First-principles data

PBE gives Co2Pt2PdNi in C2/m (-0.5% biaxial strain in the (001) plane) a lattice constant a of 8.242 Å, a lattice constant b of 3.795 Å, a lattice constant c of 5.319 Å, a density of 14.00 g/cm³, a mean distance to the nearest neighbour of 2.625 Å and a shortest distance from Pt to its first shell of neighbours of 2.630 Å.

r2SCAN+rVV10 predicts that GeSb2S4 in R-3m (-0.5% biaxial strain in the (0001) plane) has a lattice constant a of 3.434 Å, a lattice constant c of 46.23 Å, a density of 4.689 g/cm³, a mean distance to the nearest neighbour of 2.517 Å, a shortest distance from Ge to its first shell of neighbours of 2.415 Å and a longest distance from Ge to its first shell of neighbours of 2.415 Å.